DFT results

BTe (R-3m) / RPA@r2SCAN / formation energy 0.07 eV/atom
ZrNbMo2N4 (Pmm2) / PBEsol / formation energy -1.03 eV/atom
Cd2HgSeTe2 (Cm) / AM05 (remark: doubtful: it includes the strain energy of another functional's geometry) / formation energy -0.37 eV/atom
TaNbCr4 (F-43m) / RPA@r2SCAN / formation energy -0.09 eV/atom
CaTiCu2Ge (I-4m2) / optB88-vdW / formation energy -0.26 eV/atom
SnGeIn2S5 (R3m) / LDA (remark: doubtful: it includes the strain energy of another functional's geometry) / formation energy -0.49 eV/atom
Mg4P2O (I4/mmm) / MS-PBEl / formation energy -1.21 eV/atom
ZrAu (P4/nmm) / PBEsol / formation energy -0.58 eV/atom
BaSrCa2O2S2 (P3m1) / HSE06 / formation energy -2.44 eV/atom
TiAgSn (P63/mmc) / r2SCAN+SOC / formation energy -0.07 eV/atom
BaSrTa2O6 (P4/mmm) / vdW-DF-cx / formation energy -3.22 eV/atom
Ca2Mg3Pd2 (C2/m) / vdW-DF-C09 (remark: doubtful: it includes the strain energy of another functional's geometry) / formation energy -0.53 eV/atom
Hf4In2CO (P-3m1) / PBEsol / formation energy -1.02 eV/atom
AgPtAs (F-43m) / N12 / formation energy 0.07 eV/atom
Ba3CaSi8 (R32) / MACE-MPA-0 (machine-learned potential) / formation energy -0.34 eV/atom
Cd3ZnS2Te2 (R3m) / r2SCAN+rVV10 / formation energy -0.66 eV/atom